Computed values

Cs$_{2}$SrMnBr$_{6}$ (space group No. 164); r2SCAN+U+rVV10; mean atoms-in-molecules (AIM) basin volume for Cs: 41.0 Å³; mean atoms-in-molecules (AIM) basin volume for Sr: 18.8 Å³; mean atoms-in-molecules (AIM) basin volume for Mn: 12.3 Å³; mean atoms-in-molecules (AIM) basin volume for Br: 40.8 Å³